Computed values

compound & space group & system & theory & remark & result \\
\hline
clean (0001) surface of ruthenium & - & gain peak (mostly the C-O stretch of CO bonded to Ru) in the infrared difference spectrum (after less before, reacting groups only, field normal to the surface, 20 cm-1 line width) of the step CoCp(CO)2 → Co(C5H5)(CO)* + CO*, 1.0 nm² supercell & r²SCAN+rVV10 & not checked against measurements; the product may have lower forms & infrared intensity gained (per cell, as that of one line of the same height) 120 km/mol \\
α-cristobalite SiO2(101) with 4.9 single silanols per nm² & - & surface O atom (bonded to Si, and to Zr of the adsorbate; 0.2 Å below the adsorbate-free surface's top heavy atom) beside the adsorbed product of the step O-Zr(C5H5)(NMe2)2* + O3 → O-Zr(NMe2)2(C5H5O3)* (earlier: ZrCp(NMe2)3 binds at O-H and loses NMe2 as HNMe2), coverage 0.61 per nm² & r²SCAN+rVV10 & the product may have lower forms & bond length O-Si 1.60 Å; bond length O-Zr (to the adsorbate) 2.02 Å \\
(111) surface of silicon with every outermost atom terminated by a single chlorine atom & - & etch step (*Si)3SiCl + H2O(g) → (*Si)3Si(OH) + HCl(g) (H2O replacing Cl), 1.15 nm² supercell & RPBE//r²SCAN+rVV10 & r2SCAN+rVV10 missed its lab check on barriers & activation barrier (from the adsorbed state) 1.69 eV; transition-state energy (relative to the separated reactants) 1.74 eV; reverse barrier (from the adsorbed products) 1.74 eV; overall barrier (largest rise from any state to a later one, desorption included) 1.74 eV \\
cubic Y2O3 & Ia-3 & Ni on Y's site, charge 0, spin 1/2, on the Y site with 6 O at a mean 2.28 Å, about Ci symmetry, nucleus: Y with 6 O at 2.23 to 2.34 Å, 3.96 Å from the atom with the most spin, mean of 2 alike & HSE06 & hardly checked against measurements for such a metal; the isotropic part lacks core polarization & principal ⁸⁹Y hyperfine value (smallest in size) 0.07 MHz; principal ⁸⁹Y hyperfine value (middle in size) 0.21 MHz; principal ⁸⁹Y hyperfine value (largest in size) 1.02 MHz \\
vitreous GeO2 & - & one triplet O2 molecule, at one cell's bottleneck, in a ring of 11 Ge and 11 O atoms, centred 1.84 Å from the nearest atom of the undisturbed glass, closest contact O to O 2.43 Å & r²SCAN+rVV10 & not checked against measurements; a learned potential made the glass; the search can miss sites where the gas takes an electron or reacts; the barrier is only a lower bound for its path & barrier to permeation (highest point of the easiest path through the glass, relative to the free gas) 0.98 eV; barrier to diffusion (highest point of the easiest path through the glass, relative to the lowest site) 1.28 eV; zero-point correction to the barrier to permeation 0.04 eV \\
rocksalt magnesium oxide & - & Os_Mg, charge +2, spin 1, about D4h symmetry, nucleus: Mg with 6 O at 2.04 to 2.17 Å, 3.04 Å from the atom with the most spin, mean of 8 alike & DD-PBE0 on HSE06 geometries & - & quadrupole coupling eQVzz/h of ²⁵Mg -2.44 MHz; net spin on the atom (in its Voronoi cell) 0.002 electrons \\
atomic Si adsorbed on Pt(111) & - & - & rev-vdW-DF2 & this method missed its lab check & formation energy (against SiH4(g) and H2(g)) -1.85 eV \\
gaseous PtOF & - & name: fluorooxoplatinum & binary-encounter-Bethe (BEB) theory on Hartree-Fock orbitals with an ωB97M-V threshold & not checked against measurements; its ionization threshold is unsure; a ground state's spin is unsure & total electron-impact ionization cross section at 12 eV 0.0451 Å²; total electron-impact ionization cross section at 15 eV 0.564 Å² \\
germanium-I & - & Zn_i, at the measured lattice, charge +1, spin 1/2, about Td symmetry, nucleus: Ge with 4 Ge at 2.44 to 2.45 Å, 5.02 Å from the atom with the most spin, mean of 4 alike & DD-PBE0 on HSE06 geometries & probably depends on the cell's size; the isotropic part lacks core polarization & isotropic ⁷³Ge hyperfine coupling a -31.4 MHz; axial ⁷³Ge hyperfine coupling b (A∥ = a + 2b) -2.56 MHz \\
w-aluminum nitride & - & Sc_Al–Si_Al complex, charge -1, atom: Sc with 4 N at 2.05 to 2.16 Å and 1 Si at 2.59 Å, part of the defect & r2SCAN & - & Bader charge of Sc (ground state) 1.73 e \\
ordered Mg0.5Zn0.5O & Pmc21 & Pt_i, ordered alloy, under the most favorable growth conditions for the defect, Δμ_Pt = 0 eV relative to the elemental phase & r²SCAN with HSE06 band edges & a lower state may be missing; an unsure finite-size correction; not checked against measurements & formation energy with Fermi level at valence band top (charge +4) -0.27 eV \\
extra Cl atom at the dangling bond of a C atom bound to three Si atoms in the vicinity of the Al2O3/4H-SiC(0001) interface & - & 1.1 Å from the Al2O3/4H-SiC(000-1) C-face interface (interface 2), on the 4H-SiC side & TASK & one site in one model; a lower structure may be missing; the passivant doesn't stay bonded at the defect; the defect moves or rebonds away from this site; its depth differs with its charge; the same calculation in HSE06 missed its lab check & transition level above valence band of 4H-SiC (-1/-2) 1.16 eV \\
the aqueous cleavage of the Si-O bond of Si(OH)F2-OH by F⁻ & - & 3 further explicit waters, etchant at 1 mol/L, associative path & LC-ωPBE-D3(BJ)/SMD//B3LYP-D4 & this method missed its lab check; the change with temperature is unreliable & log10 of the Eyring rate per bond in s⁻¹ (80 °C, 1 mol/L of etchant) 0.2 \\
clean (111) surface of rhodium & - & Si atom (bonded to 3 Rh of the surface) of intact adsorbed SiH2, adsorbed at an areal density of 1.01/nm² & r²SCAN+rVV10 & partly dissociated, with a bond stretched by over 18%; at best metastable, as a reacted form is lower & shortest bond length Si-Rh (to the surface) 2.28 Å; longest bond length Si-Rh (to the surface) 2.38 Å; height above the adsorbate-free surface's top heavy atom 1.8 Å \\
HfO2 & Pca21 & Zr on Hf's site next to Zr on Hf's site, charge -1, spin 1/2, about C1 symmetry, nucleus: Zr with 7 O at 2.08 to 2.40 Å, part of the defect, 3.23 Å from the atom with the most spin & r²SCAN on HSE06 geometries & not checked against measurements; the electron may be partly the host's own & quadrupole coupling eQVzz/h of ⁹¹Zr -15.8 MHz \\
Si dangling-bond defect with mixed Si2O back-bonding near the Si(001)-SiO2 interface (model 3) & - & 0.7 Å into the Si from interface 2, total charge 0, reaction: Si-H + H′2 → Si-H′ + HH′ & r²SCAN + harmonic transition-state theory & one path at one site in one model; only H's modes are counted; no tunnelling; the same calculation in HSE06 missed its lab check & kinetic isotope effect on the forward rate, hydrogen over deuterium (at 125 °C) 3.0; kinetic isotope effect on the forward rate, hydrogen over deuterium (at 400 °C) 2.4 \\